* Ga$_8$As$_5$N$_3$ [I4/mmm]: SCAN+rVV10 (remark: doubtful: it includes the strain energy of another functional's geometry) mixing enthalpy with respect to Fm-3m GaN and Fm-3m GaAs 438.1 meV per atom